First-principles data

crystal & case & theory & remark & result \\
\hline
chlorinated monoclinic HfO2(-111), with 2.3 terminal Cl and 6.9 bridging Cl per nm² & reaction Cl* + RuO4 → RuO4Cl* (bound by one of its O in the place of that Cl), 1.31 nm² cell, gas at 10 Pa & transition-state theory on r2SCAN+rVV10 & this method missed its lab check on sticking probabilities; includes the strain of a crowded layer & Arrhenius E$_{a}$ of the reaction from the adsorbed state at 250 °C 1.13 eV; lg(A/s⁻¹) for the forward reaction of the adsorbed reactant, T = 250 °C 11.0; log10(k/s⁻¹) from the adsorbed state at 250 °C 0.1; log10 of the reverse rate constant in s⁻¹ at 250 °C 10.4; log10(forward TOF / s⁻¹) at 250 °C, without the back reaction -8.2 \\
bare TiN(100) slab & tricarbonyl(cycloheptatriene)molybdenum adsorbed on a full inhibitor layer of ethanol (bound by EtOH → C2H5O* + ½ H2; 6.7 per nm²), less one molecule per cell,, supercell area of 1.78 nm² & transition-state theory on optB88-vdW//r2SCAN+rVV10 & not checked against measurements; with estimated vibrations & Arrhenius activation energy of molecular desorption at 250 °C 0.71 eV; 150 °C rate constant for desorption as the intact molecule, as log10(k/s⁻¹) 9.4; 250 °C rate constant for desorption as the intact molecule, as log10(k/s⁻¹) 11.1; 350 °C rate constant for desorption as the intact molecule, as log10(k/s⁻¹) 12.2 \\
bare copper(110) & reaction [C6H6N]* + MoO2Cl2 → Cl* + [C6H6N]MoO2Cl at a full inhibitor layer of aniline (bound by aniline → C6H6N* + ½ H2; 3.7 per nm²), supercell area of 1.08 nm² & optB88-vdW//r2SCAN+rVV10 & not checked against measurements; from a constrained structure, not a true saddle; the top may be a constrained point on the way into the layer & transition-state energy referenced to the reactants at infinite separation -0.15 eV \\
W(110), with half a layer of O in threefold hollows (2×1) & tetrakis(dimethylamido)hafnium adsorbed on a full inhibitor layer of (dimethylamino)trimethylsilane (bound by SiMe3(NMe2) → SiC3H9* + C2H6N*; 1.2 per nm²), less one molecule per cell,, 1.70 nm² cell & r2SCAN+rVV10 & - & nearest-neighbour distance from the molecule's N to surface W 2.29 Å; nearest-neighbour distance from the molecule's Hf to surface O 2.23 Å; z(Hf, precursor) − z(top heavy atom, undisturbed layer) -0.9 Å; Bader net charge of the adsorbate 0.26 e \\
bare Ru(0001) & reaction Ru(tmm)(CO)3 → C7H5O3Ru* + H* (by C-H scission; Ru(tmm)(CO)3 = tricarbonyl(trimethylenemethane)ruthenium) at a full inhibitor layer of 1,3-diisopropylimidazol-2-ylidene (bound by IiPr → C9H15N2* + ½ H2; 1.9 per nm²), 1.57 nm² cell & r2SCAN+rVV10 & the inhibitors move aside, over an unknown barrier & transition-state Bader charge of the reacting C atom -0.35 e; transition-state Bader charge of the reacting H atom -0.04 e \\
a-SiO$_{2}$ slab with 4.1 surface OH per nm² & reaction [C2H3O2]* + CoCp(CO)2 → [C2H3O2]Co(C5H5)(CO)* + CO (CoCp(CO)2 = dicarbonyl(cyclopentadienyl)cobalt) at a full inhibitor layer of acetic acid (bound by AcOH + OH* → C2H3O2* + H2O; 3.4 per nm²), in-plane cell area 1.45 nm², pressure of the gas 10 Pa & transition-state theory on r2SCAN+rVV10 & not checked against measurements; an unconfirmed saddle; one patch of a glass that a learned potential made; the slab has a lower form; with estimated vibrations & Arrhenius E$_{a}$ of the reaction from the adsorbed state at 250 °C 1.86 eV; lg(A/s⁻¹) for the forward reaction of the adsorbed reactant, T = 250 °C 12.8; log10(k/s⁻¹) from the adsorbed state at 250 °C -5.2; log10 of the reverse rate constant in s⁻¹ at 250 °C 12.3; log10 of the probability of reaction per gas-surface collision at 250 °C -17.8 \\